Calculated properties

* HfMoN2 (P-6m2), (11-20) surface, 5.9 Å film: GGA-PBE E_vac − EF 3.94 eV
* MoTi (Pm-3m), (110) surface, 6.6 Å film: GGA-PBEsol E_vac − EF 4.71 eV
* VS2 (P-3m1), sheet, 3 layers: LDA E_vac − EF 5.73 eV
* NbWSe4 (Cm), sheet, 1L: r²SCAN+D3(BJ) E_vac − EF 5.49 eV
* IrPt (1 0 0) surface (C2/m), 18.0 Å thick: rev-vdW-DF2 E_vac − EF 5.87 eV
* B20 NiSi (P213), (001) surface, 11.3 Å film: r²SCAN E_vac − EF 4.79 eV; vs experiment: NiSi (Pnma): work function = 4.82 eV
* anti-rutile Ti2N (0 0 1) surface, 6.0 Å thick: LDA E_vac − EF 3.15 eV
* beta-MoB (0 0 1) surface, 6.1 Å thick: GGA-PBEsol E_vac − EF 4.37 eV
* Bi2In2As3Br3 (Cm), sheet, thickness of 3 layers: LDA (remark: doubtful) E_vac − EF 5.32 eV
* NiZnSe2 (11-20) surface (R-3m), 7.2 Å thick: r²SCAN E_vac − EF 4.76 eV
* MgPt2Al (0 0 1) surface (P21), 10.0 Å thick: rev-vdW-DF2 E_vac − EF 4.23 eV
* TaSiC2 (11-20) surface (R3m), 8.0 Å thick: LDA E_vac − EF 4.25 eV
* NiAs2, (111) film, about 10 Å thick: revPBE E_vac − EF 4.71 eV
* arsenopyrite (FeAsS), (0 0 1) face, 5.3 Å thick: GGA-PBE (remark: doubtful) E_vac − EF 4.65 eV
* Ni3Sn (Pmmn), (100) surface, 6.3 Å film: LDA E_vac − EF 4.99 eV
* TaNbCP (P-6m2), (11-20) surface, 8.1 Å film: GGA-PBEsol E_vac − EF 4.65 eV
* TiS (11-20) surface (P-6m2), 9.8 Å thick: LDA E_vac − EF 3.74 eV
* Ti3Nb2N5 (I4/mmm), (110) surface, 6.4 Å film: GGA-PBEsol E_vac − EF 3.10 eV
* Cd2As3I (0 0 1) surface (C2/c), 15.6 Å thick: GGA-PBEsol E_vac − EF 4.84 eV
* Pd2GaSb (1 0 0) surface (Pmn21), 7.4 Å thick: r²SCAN E_vac − EF 4.64 eV
* Bi4Te2Se (11-20) surface (R-3m), 4.4 Å thick: GGA-PBE E_vac − EF 3.74 eV
* Ru, (0001) film, thickness of about 9 Å, with substitution of the outermost Ru by Mo: GGA-PBEsol E_vac − EF 5.18 eV
* PdCu3As2 (0 0 1) surface (P-4m2), 11.8 Å thick: LDA E_vac − EF 4.94 eV
* orthorhombic TiNiSi (Pnma), (100) surface, 12.2 Å film: LDA E_vac − EF 4.79 eV
* Ir4Pd (C2/m), (100) surface, 7.9 Å film: LDA E_vac − EF 5.72 eV
* In2SSe2, point defect Pb_In (next to 1 S and 3 Se) in a sheet, doped with 25% lead: r²SCAN (remark: doubtful) E_vac − EF 5.97 eV
* Hf2ZrMoPb2 (Immm), (001) surface, 7.6 Å film: r²SCAN+SOC E_vac − EF 4.12 eV
* HfZrN2 (1 1 0) surface (P4/mmm), 9.1 Å thick: LDA E_vac − EF 2.56 eV
* Ga4Se3S, Ge substituting for Ga (site 4 of 4) in a sheet, 1 in 16: GGA-PBEsol (remark: doubtful) E_vac − EF 4.22 eV
* LaCu2Sn2 (1 0 0) surface (P4/nmm), 4.5 Å thick: GGA-PBE E_vac − EF 4.02 eV
* ZrTiN2 (11-20) surface (R-3m), 4.6 Å thick: LDA E_vac − EF 3.38 eV
* HfRu, (110) film, thickness of about 9 Å, with substitution of the outermost Hf by Zr: GGA-PBEsol E_vac − EF 4.35 eV